We ran r2SCAN+rVV10 on NbCs2Cl5F [I4mm] and found that its distance to the convex hull is 2 meV atom⁻¹, its atomisation energy per atom is 4.02 eV per atom and its mass density is 3.50 g/cm3.
We ran r2SCAN+rVV10 on VNiK2Se4 [Fddd] and found that its site-averaged Ni spin moment (incl. induced contributions) is 1 Bohr magnetons.
When Bi2In3Sr [C2/m] is calculated with r2SCAN+rVV10, the Bi 6p-band center vs. EF (occupied states) is -2.50 eV.
When BiAg4Mg5 [P4/mmm] is calculated with r2SCAN meta-GGA, the 4d-projected local density of states at the Fermi level per eV per silver atom is 0.024, the 6s-projected local density of states at the Fermi level per eV per bismuth atom is 0.021 and the 6p-projected local density of states at the Fermi level per eV per bismuth atom is 0.40.